| crystal | space group | system | functional | enthalpy relative to the NiAs-type phase [meV per atom] |
|---|---|---|---|---|
| CaTe | P63/mmc, #194 | 1.5 GPa, wurtzite starting geometry | RPA@r2SCAN | 189.7 |